First-principles data

Task: estimate the DFT (PBEsol) result for LaAu₃Al₂ (space group P6/mmm, #191).
Answer: bulk modulus B0 117 GPa

Task: estimate the r2SCAN meta-GGA result for V7Mo2 (space group C2/m) (+2.25% biaxial strain in the (100) plane, other dimensions held).
Answer: density of states within about 0.2 eV of the Fermi energy 1.357 states/eV per atom, E(ε) − E(0) 19.37 meV per atom and average of the two in-plane principal stresses (tension taken as positive) 9.571 GPa